Simulation summary

gas-phase dissociation AuMe(CNMe)⁻ → Au(CNMe)⁻ (as loosely held pieces) + CH3, CNMe: methyl isocyanide by ωB97M-V//ωB97X-D3(BJ) (remark: not checked against measurements) => fragmentation energy at 0 K 1.96 eV